revTPSS run on Hf3Os2AuIn (space group Cmmm, orthorhombic) finished: heat of formation = -0.47 eV/atom
DFT (r2SCAN) run on Ca3B2N4 (space group Cmce, orthorhombic) finished: heat of formation = -1.36 eV/atom [measured: Ca3B2N4 (phase not stated): formation enthalpy = -1062.1 kJ/mol (298 K, oxide melt solution calorimetry)]
DFT (r2SCAN) run on Li3GdI6 (space group C2/m, monoclinic) finished: heat of formation = -1.46 eV/atom
hybrid DFT (HSE06) run on distrontium stannate (space group Pbam, orthorhombic) finished: heat of formation = -2.40 eV/atom
DFT (r2SCAN) run on U4Ru7Ge6 (space group Im-3m, cubic) finished: heat of formation = -0.58 eV/atom
DFT (r2SCAN) run on Al2Te2O9 (space group R-3c, rhombohedral) finished: heat of formation = -1.86 eV/atom
DFT (r2SCAN) run on TaAgAl (space group P2/m, monoclinic) finished: heat of formation = -0.14 eV/atom
hybrid DFT (HSE06) run on AlVO4 (space group Cmcm) finished: heat of formation = -2.69 eV/atom